Au₄ZrMg₃ (Im3̄m, no. 229) / optB88-vdW / E_f -0.59 eV atom⁻¹
Hf₂N (dihafnium nitride) (R3̄m, no. 166) / OFR2 / E_f -1.34 eV atom⁻¹